Simulation summary

the gas-phase reaction SiCl3(NEt2) → SiCl2(NEt2) + Cl by a collision-limit estimate on ωB97M-V//PBE0-D3(BJ) (remark: not checked against measurements) => common logarithm of an upper bound on the high-pressure-limit rate constant in s⁻¹ at 200 °C -34.5, common logarithm of an upper bound on the high-pressure-limit rate constant in s⁻¹ at 300 °C -25.5, common logarithm of an upper bound on the high-pressure-limit rate constant in s⁻¹ at 400 °C -19.1
monoclinic zirconia, As-for-Zr substitution, charge -2, spin 1/2, about C1 symmetry, nucleus: As with 2 O at 1.84 to 1.85 Å, part of the defect and with the most spin by DFT-HSE06 (remark: this charge is never the stable one) => C$_Q$(⁷⁵As) -251 MHz, asymmetry of the EFG tensor 0.37, N↑ − N↓ in the atom's Voronoi cell 0.608 electrons, atomic s spin population ρ$_s$ (PAW sphere) 0.003 electrons, p-projected spin magnetization within the atom's PAW sphere 0.374 electrons, d contribution to the site's PAW-sphere spin magnetisation 0.007 electrons
the aqueous conversion of [La(NH3)(H2O)7]³⁺ (square antiprismatic, singlet) to [La(NH3)(H2O)8]³⁺ (tricapped trigonal prismatic, singlet), balanced by liquid water by PBE0-D3(BJ)/SMD//B3LYP-D4 with no outer waters (remark: not checked against measurements) => standard Gibbs free energy change at 25 °C 7.4 kJ mol⁻¹
clean NiAl(110) surface after uptake of 4.3 Cl atoms/nm², reaction 1/2 Cl2(g) → Cl(surface), 0.92 nm² slab cell by RPBE//r2SCAN+rVV10 (remark: r2SCAN+rVV10 missed its lab check) => avg. reaction energy, zero to current coverage -1.49 eV, average reaction energy from 1.1 per nm² to this coverage -1.51 eV
a-TiO$_2$ (4.1 OH/nm²), reaction O-H* + Hf(NMe2)4 → O-Hf(NMe2)3* + HNMe2 (Hf(NMe2)4 = tetrakis(dimethylamido)hafnium) at a full inhibitor layer of butylphosphonic acid (bound by BuPO3H2 + OH* → PC4H10O3* + H2O; 3.4 per nm²), in-plane cell area 1.46 nm² by optB88-vdW//r2SCAN+rVV10 (remark: not checked against measurements; from a constrained structure, not a true saddle; one patch of a glass that a learned potential made) => TS energy relative to separated reactants 4.97 eV, activation energy E$_a$ referenced to the adsorbed state 6.30 eV, change in transition-state energy on inhibition, inhibited minus uninhibited, most favourable site on each surface 7.15 eV
unmodified cobalt (0001), ordered monolayer of the sulfonic acid C12H26O3S (R-SO3H → RSO3* + ½ H2, R = dodecyl) by rev-vdW-DF2 (remark: this kind of calculation missed its lab check) => optimal packing density among 3.17, 3.81 and 4.76 (lowest energy per molecule) 4.76 molecules/nm²
amorphous Si3N4 with 4.3 NH2 and 4.3 NH per nm², Mo(CO)6 adsorbed on a full inhibitor layer of HCOOH (bound by HCOOH + NH2* → CHO2* + NH3; 4.3 per nm²), less one molecule per cell,, 1.16 nm² cell, gas at 10 Pa by transition-state theory on r2SCAN+rVV10 (remark: not checked against measurements; one patch of a glass that a learned potential made; the slab has a lower form; with estimated vibrations) => log10 θ$_{mol}$,eq (fractional, non-reactive) at 250 °C -6.9
hydroxylated α-Al$_2$O$_3$(0001) (15.3 bridging OH/nm²), ordered monolayer of the aminosilane C10H17NSi (O-H* + R-SiMe2(NMe2) → O-SiMe2R* + HNMe2, R = phenyl), Γ = 2.56 molecules nm⁻², 2/cell by BEEF-vdW on rev-vdW-DF2 geometries (remark: this kind of calculation missed its lab check; such changes were mostly too negative) => surface-dipole contribution to the work function change on coating (vacuum-level step, no band bending) 0.25 eV